Computed values

* (0001)-oriented β-Si₃N₄ with a mixed surface termination of F (6.0 per nm²) and NH (6.0 per nm²), ligand transfer F* + Hacac → acac* + HF, which hands acac to a top Si atom (originally bonded to 3 N and 1 F), A = 1.50 nm² per surface cell: transition-state theory on r2SCAN+rVV10 (remark: this method missed its lab check on barriers) log10 k (k in s⁻¹) at 150 °C, starting from the adsorbed state -10.4, log10 k (k in s⁻¹) at 250 °C, starting from the adsorbed state -6.0, log10 k (k in s⁻¹) at 350 °C, starting from the adsorbed state -3.0
* low-cristobalite SiO₂(101) carrying 4.9 single (Q³) SiOH groups per 100 Å², reaction In-O-H* + Zr(NMe2)4 → In-O-Zr(NMe2)3* + HNMe2 (next cycle's ligand exchange; following O-H* + InMe3 → O-InMe2* + CH4 and then O-InMe2* + H2O → O-InMe(OH)* + CH4 and then O-InMe(OH)* + H2O → O-In(OH)2* + CH4; the grafted In is bonded to one O and one OH of the surface), lateral cell size 1.63 nm²: transition-state theory on HSE06-D3(BJ)//r2SCAN+rVV10 (remark: r2SCAN+rVV10 missed its lab check on barriers; a barrierless path may exist; a lower path may exist; the products lie above the transition state; the starting surface has a lower form) log10 k for the surface reaction of the adsorbed reactant (k in s⁻¹, 100 °C) 7.0, log10 k for the surface reaction of the adsorbed reactant (k in s⁻¹, 200 °C) 7.9, log10 k for the surface reaction of the adsorbed reactant (k in s⁻¹, 300 °C) 8.6, log10 k for the surface reaction of the adsorbed reactant (k in s⁻¹, 400 °C) 9.0